DFT results

Formula & Case & Functional & Remark & Energy of molecular adsorption, with negative values meaning bound [eV] \\
\hline
amorphous SiO$_{2}$ with 4.1 OH/nm² & (cyclopentadienyl)tris(dimethylamido)hafnium adsorbed on a full inhibitor layer of 2,2,6,6-tetramethyl-3,5-heptanedione (enol) (bound by Hthd + OH* → C11H19O2* + H2O; 1.4 per nm²), 1.45 nm² cell & rev-vdW-DF2//r2SCAN+rVV10 & not checked against measurements; one patch of a glass that a learned potential made; the reference layer relaxed to a lower form; the slab has a lower form & -0.79 \\